DFT results

XeF2 adsorbed on α-cristobalite SiO2(101) with 4.9 single silanols per nm², coverage 0.61 per nm², intact
functional: r2SCAN+rVV10
remark: at best metastable, as a reacted form is lower in r2SCAN+rVV10
closest H···F hydrogen-bonding contact, surface O-H as donor: 1.84 Å
largest Δd(Xe-F) on adsorption: 0.015 Å

the Ca vacancy on Ca-terminated C15 Al2Ca(311), ideal cut, lowest-energy termination
functional: r²SCAN
remark: not checked against measurements; its lowest form is Al vacancy plus Al on Ca's site; a lower path may exist; this ideal face wouldn't be stable in equilibrium
Vineyard prefactor for hopping along [01̄1]: 5.2 THz
size of the imaginary frequency along the reaction coordinate at the transition state, migration along [01̄1]: 1.3 THz

gas-phase dissociative ionization e⁻ + Me2C=CH2 → CH3C(CH2)2 + H⁺ + 2 e⁻, parent molecule: isobutene
functional: CCSD(T)//ωB97X-D3(BJ)
0 K thermochemical threshold energy: 17.39 eV

C [Fd-3m], in tension along [100], other stresses relaxed
functional: RPBE
remark: not checked against measurements
engineering tensile strain at peak stress: 37.5 %

Sn-alloyed polar Pca2₁ HfO₂ with Sn on 12.5% of cation sites, zero stress, single Hf₂₈Sn₄O₆₄ SQS, homogeneous polarization switching via the tetragonal phase
functional: LDA
remark: not checked against measurements; the tetragonal structure is no minimum here, so the path may pass by others
ΔEsw (switching barrier): 71.1 meV per formula unit
reaction energy of polarization switching, E_final − E_initial, without dopant rearrangement: -0.3 meV per formula unit
half of the polarisation reversal 2P_s along the c-axis: 54.1 μC/cm2

Al₆Re [Cmcm, no. 63], V_Al-V_Re divacancy
functional: RPBE
remark: the same calculation in r2SCAN missed its lab check on diffusion in compounds; a lower path may exist; may depend on the cell's size
migration barrier along c: 2.71 eV
defect formation energy plus migration barrier along the c axis, stoichiometric crystal at 300 °C: 4.40 eV

face-centered cubic Ir(100) with randomly deposited, annealed O at an areal density of 7.6 atoms/nm², averaged over 2 independent structures, in-plane cell area 118 Å²
functional: PBEsol + Boltzmann transport
remark: the same calculation in r2SCAN missed its lab check
diffuse scattering fraction 1 - p (0 for specular scattering): 0.690
(ρ_film − ρ0)·t/2 for a thick film with two identical surfaces: 5.07 μΩ cm nm

clean ruthenium (0001) surface, reaction [C2H5O]* + HfCp(NMe2)3 → NMe2* + [C2H5O]Hf(C5H5)(NMe2)2 (HfCp(NMe2)3 = (cyclopentadienyl)tris(dimethylamido)hafnium) at a full inhibitor layer of ethanol (bound by EtOH → C2H5O* + ½ H2; 5.7 per nm²), less one molecule per cell,, 1.57 nm² supercell
functional: r2SCAN+rVV10
remark: not checked against measurements; the separated products may be too high
ΔEr for non-interacting reactants going to non-interacting products: 0.34 eV

bare TiN(100), surface Ti atom (bonded to 5 N, and to 2 C of the adsorbate; 0.1 Å below the adsorbate-free surface's top heavy atom; one of 2 alike) beside intact adsorbed pyridine, coverage 0.86 per nm²
functional: r2SCAN on r2SCAN+rVV10 geometries
initial-state Bader charge of Ti (no core hole): 1.84 e
final-state Bader charge of Ti, including the core-hole charge: 1.46 e

wurtzite GaN with In on 8.33% of the cation sites, (0001) film at 0% biaxial strain, one quasi-random Ga44In4N48 cell, single domain
functional: r²SCAN
remark: not checked against measurements
stress-form piezoelectric constant (e33): 0.78 C/m2
stress-form piezoelectric constant (e31): -0.43 C/m2
stress-form piezoelectric constant (e15): -0.30 C/m2
clamped-film piezoelectric coefficient e31,f: -0.62 C/m2

amorphous 2:3:1 indium-gallium-zinc oxide, O atom (bonded to 1 In and 2 Ga; 3.37 Å from the defect) at an O vacancy (charge +2; the missing O was bonded to 2 Ga and 1 Zn; nearest metals Zn at 1.6 Å, Ga at 2.4 Å, Ga at 2.7 Å, Zn at 3.5 Å and Ga at 3.5 Å)
functional: r²SCAN
remark: such values missed their lab check; a learned potential made the glass
¹⁷O quadrupole coupling C_Q (eQV_zz/h): 4.27 MHz
electric field gradient asymmetry parameter: 0.71

hydroxylated rutile SnO₂(110) with 4.7 terminal OH and 4.7 bridging OH per nm², with F₂ adsorbed, coverage 0.78 per nm², reacted: split into OHF (with OH from the surface, unbound) and F (on Sn), 1 F-F bond opened
functional: rev-vdW-DF2//r2SCAN+rVV10
remark: not checked against measurements; depends on the slab's thickness; other products may be lower
ΔE_ads, reactive, from the gas phase (exothermic < 0): -1.89 eV